Crystal, Symmetry, System, Theory, Remark, Substitutional energy [eV]
cubic Ru3Sn7, No. 229, "Sb-on-Sn substitution (Sb(Sn)) (4-fold site), site fraction 1/28", OFR2, doubtful: it includes the strain energy of another functional's geometry, -0.2
tetragonal Ga7P2As5, No. 119, "Bi-on-As substitution (Bi(As)) (site 3 of 3), site fraction 1/10", DFT (PBEsol), -, 1.2
orthorhombic Ca2Bi2O7, No. 74, "Ti-on-Bi substitution (Ti(Bi)) (site 2 of 2), site fraction 1/8", HSE06 hybrid DFT, -, -5.5
trigonal MnIr3Al2, No. 164, "Hg-on-Al substitution (Hg(Al)), site fraction 1/12", r2SCAN meta-GGA, doubtful, 4.1
Hf6ZrN7, C2/m, "C substituting for N (site 3 of 4), 1 in 21", DFT (PBEsol), -, 1.3
orthorhombic Ti3NSe, No. 63, "Br-on-Se substitution (Br(Se)), site fraction 1/6", MS-PBEl, doubtful: it includes the strain energy of another functional's geometry, 2.4
YSc2Pd4In, R-3m, "La substituting for Y, 1 in 4", r2SCAN meta-GGA, -, 0.7
calcium titanate-type MgAl2O4, -, "Cd-on-Mg substitution (Cd(Mg)), site fraction 1/6", DFT-LDA, doubtful: it includes the strain energy of another functional's geometry, 4.2